r2SCAN+rVV10 gives BiNaSe<sub>2</sub> [No. 166] a net magnetization of 0.0 Bohr magnetons per atom. r2SCAN+rVV10 predicts that InScS<sub>2</sub> [No. 166] has a calculated band gap of 0.6 eV.